{"formula": "Ti2HfN", "sg": "Cmmm", "xc": "MACE-MPA-0 (machine-learned potential)", "lowest zone-center optical phonon frequency (negative if imaginary) [cm⁻¹]": 104.4}
{"formula": "Co5Ir", "sg": "Cm", "xc": "SevenNet-0 (machine-learned potential)", "lowest zone-center optical phonon frequency (negative if imaginary) [cm⁻¹]": 98.37}
{"formula": "PdSrBa2", "sg": "Immm", "xc": "PET-MAD-S 1.6 (machine-learned potential)", "lowest zone-center optical phonon frequency (negative if imaginary) [cm⁻¹]": 51.01}
{"formula": "CdIn4As4Se", "sg": "R3m", "xc": "PET-OMAD-S (machine-learned potential)", "lowest zone-center optical phonon frequency (negative if imaginary) [cm⁻¹]": 29.35}
{"formula": "LiRbGeF6", "sg": "P312", "xc": "SevenNet-l3i5 (machine-learned potential)", "lowest zone-center optical phonon frequency (negative if imaginary) [cm⁻¹]": 68.52}
{"formula": "PdCoZr4", "sg": "P4/mcc", "xc": "PBEsol", "lowest zone-center optical phonon frequency (negative if imaginary) [cm⁻¹]": 79.21}
{"formula": "Mo5Nb6Ge", "sg": "Immm", "xc": "PET-OMat-S (machine-learned potential)", "lowest zone-center optical phonon frequency (negative if imaginary) [cm⁻¹]": 104.4}
{"formula": "Al4InN5", "sg": "I-4", "xc": "PBEsol", "lowest zone-center optical phonon frequency (negative if imaginary) [cm⁻¹]": 196.6}
{"formula": "CoIrLaO6", "sg": "P312", "xc": "CHGNet 0.3.0 (machine-learned potential)", "lowest zone-center optical phonon frequency (negative if imaginary) [cm⁻¹]": 59.07}
{"formula": "Ga6CrLa2", "sg": "Fm-3m", "xc": "PET-OMat-S (machine-learned potential)", "remark": "not the ground state", "lowest zone-center optical phonon frequency (negative if imaginary) [cm⁻¹]": 73.70}
{"formula": "InY3S", "sg": "Cmcm", "xc": "PBEsol", "lowest zone-center optical phonon frequency (negative if imaginary) [cm⁻¹]": 67.69}
{"formula": "Cu2PS4", "sg": "I-42m", "xc": "MACE-MPA-0 (machine-learned potential)", "lowest zone-center optical phonon frequency (negative if imaginary) [cm⁻¹]": 88.29}